DFT results

pristine Ir(111), surface Ir atom (bonded to H and 9 Ir; 0.1 Å above the adsorbate-free surface's top heavy atom) beside the adsorbed product of the step Et* → CH2=CH2* + H* (earlier: Et is adsorbed alone), adsorption density 0.98 nm⁻²
functional: r2SCAN on r2SCAN+rVV10 geometries
remark: the product may have lower forms
Ir Bader charge (ground state): -0.03 e
q_Bader(Ir) with the core hole (hole charge included): -0.22 e